First-principles data

Crystal  Symmetry  System  Theory  Result
CsW2O6  Fd-3m  +1% biaxial strain in the (001) plane  DFT (LDA)  computed electronic band gap 0.00 eV
orthorhombic ordered Ge₀.₅Si₀.₅O₂  Ima2, no. 46  -  revTPSS  computed lowest direct band-gap energy E_dir 4.390 eV